DFT results

Cd3Hg2Zn3S8 (P3m1) (-3% biaxial strain in the (0001) plane, other dimensions held) was studied in r2SCAN (remark: without LO-TO splitting), where its highest optical phonon frequency at Γ equals 364 cm-1.